Computed values

monoclinic ZrO2, Al(Zr)–Ta(Zr) pair, charge +1, spin 1/2, about C1 symmetry, nucleus: O with 3 Zr at 2.04 to 2.18 Å, 2.98 Å from the atom with the most spin by HSE (remark: a lower, rearranged state exists) → oxygen-17 hyperfine interaction tensor eigenvalue closest to zero 0.28 MHz, principal component of A(¹⁷O) with the second-largest magnitude 0.53 MHz, principal component of A(¹⁷O) with the largest absolute value -9.72 MHz, A_iso^core(¹⁷O) 2.70 MHz
HfZrO4 (hafnium zirconium oxide) (space group Pc), N(O)–Y(Zr) pair, polar orthorhombic phase, Hf and Zr in alternate (001) planes, charge +3, spin 1/2, on the O site with 1 Hf and 2 Zr at a mean 2.11 Å, about C1 symmetry, nucleus: O with 1 N at 1.33 Å, 2 Hf at 2.24 to 2.25 Å and 1 Zr at 2.69 Å, 1.33 Å from the atom with the most spin by HSE → oxygen-17 hyperfine interaction tensor eigenvalue closest to zero 15.0 MHz, principal component of A(¹⁷O) with the second-largest magnitude 17.2 MHz, principal component of A(¹⁷O) with the largest absolute value -102 MHz, A_iso^core(¹⁷O) 31.2 MHz
polar orthorhombic HfO2 (space group Pca21), Zr(Hf)–v(O) pair, charge +1, spin 1/2, on the O site with 3 Hf at a mean 2.10 Å, about C1 symmetry, nucleus: O with 3 Hf at 2.05 to 2.14 Å, 3.2 Å from the atom with the most spin by HSE (remark: the electron may be partly the host's own) → oxygen-17 hyperfine interaction tensor eigenvalue closest to zero -8.43 MHz, principal component of A(¹⁷O) with the second-largest magnitude -8.58 MHz, principal component of A(¹⁷O) with the largest absolute value -20.0 MHz, A_iso^core(¹⁷O) 2.84 MHz
corundum (Al2O3), vanadium at the Al position, charge 0, spin 1, about C3 symmetry, nucleus: O with 4 Al at 1.85 to 1.97 Å, 3.89 Å from the atom with the most spin, mean of 3 alike by HSE → oxygen-17 hyperfine interaction tensor eigenvalue closest to zero -0.19 MHz, principal component of A(¹⁷O) with the second-largest magnitude -0.23 MHz, principal component of A(¹⁷O) with the largest absolute value -0.83 MHz, A_iso^core(¹⁷O) 0.02 MHz
low quartz (SiO2), Al(Si)–K(i) pair, charge +1, spin 1/2, about C1 symmetry, nucleus: O with 1 Si at 1.67 Å and 1 Al at 1.79 Å, with the most spin by HSE (remark: HSE06, which gave the structure, may spread the hole too far) → oxygen-17 hyperfine interaction tensor eigenvalue closest to zero 45.7 MHz, principal component of A(¹⁷O) with the second-largest magnitude 46.0 MHz, principal component of A(¹⁷O) with the largest absolute value -231 MHz, A_iso^core(¹⁷O) 77.4 MHz
β-Ga2O3 (space group C2/m), Fe(Ga)–Li(Ga) pair, charge 0, spin 5/2, on the Ga site with 4 O at a mean 1.84 Å and the Ga site with 6 O at a mean 2.00 Å, about C1 symmetry, nucleus: O with 2 Ga at 1.83 to 1.98 Å and 1 Fe at 1.94 Å, 1.94 Å from the atom with the most spin by HSE → oxygen-17 hyperfine interaction tensor eigenvalue closest to zero -10.0 MHz, principal component of A(¹⁷O) with the second-largest magnitude -12.0 MHz, principal component of A(¹⁷O) with the largest absolute value -16.6 MHz, A_iso^core(¹⁷O) 3.08 MHz
hexagonal GeO2, Y(Ge), charge +2, spin 3/2, about C1 symmetry, nucleus: O with 2 Ge at 1.75 Å, 5.13 Å from the atom with the most spin by HSE (remark: a lower, rearranged state exists; a state with opposed spins is lower; the ground state is unsure) → oxygen-17 hyperfine interaction tensor eigenvalue closest to zero 0.86 MHz, principal component of A(¹⁷O) with the second-largest magnitude 0.91 MHz, principal component of A(¹⁷O) with the largest absolute value -6.52 MHz, A_iso^core(¹⁷O) 2.00 MHz
MgO (magnesium oxide), Sc(Mg)–v(Mg) pair, charge +2, spin 3/2, about C2v symmetry, nucleus: O with 6 Mg at 2.09 to 2.13 Å, 5.12 Å from the atom with the most spin, mean of 2 alike by HSE → oxygen-17 hyperfine interaction tensor eigenvalue closest to zero 1.10 MHz, principal component of A(¹⁷O) with the second-largest magnitude 1.14 MHz, principal component of A(¹⁷O) with the largest absolute value -4.34 MHz, A_iso^core(¹⁷O) 1.48 MHz
rutile (TiO2), F(O)–F(O) pair, charge +1, spin 1/2, about C1 symmetry, nucleus: O with 3 Ti at 1.88 to 2.03 Å, 2.03 Å from the atom with the most spin by HSE (remark: this charge is never the stable one) → oxygen-17 hyperfine interaction tensor eigenvalue closest to zero 0.79 MHz, principal component of A(¹⁷O) with the second-largest magnitude 7.82 MHz, principal component of A(¹⁷O) with the largest absolute value 9.59 MHz, A_iso^core(¹⁷O) -1.27 MHz
ZnO (zinc oxide), Mg(Zn)–Sn(Zn) pair, charge +1, spin 1/2, about Cs symmetry, nucleus: O with 1 Mg at 2.02 Å, 1 Sn at 2.02 Å and 2 Zn at 2.05 Å, 2.02 Å from the atom with the most spin by HSE (remark: probably depends on the cell's size) → oxygen-17 hyperfine interaction tensor eigenvalue closest to zero -124 MHz, principal component of A(¹⁷O) with the second-largest magnitude -124 MHz, principal component of A(¹⁷O) with the largest absolute value -156 MHz, A_iso^core(¹⁷O) 5.52 MHz
HfSiO4 (space group I41/amd), Al on Si's site next to F on O's site, charge +1, spin 1/2, about C1 symmetry, nucleus: O with 1 Al at 1.79 Å and 2 Hf at 2.20 to 2.36 Å, with the most spin by HSE → oxygen-17 hyperfine interaction tensor eigenvalue closest to zero 75.5 MHz, principal component of A(¹⁷O) with the second-largest magnitude 77.5 MHz, principal component of A(¹⁷O) with the largest absolute value -295 MHz, A_iso^core(¹⁷O) 104 MHz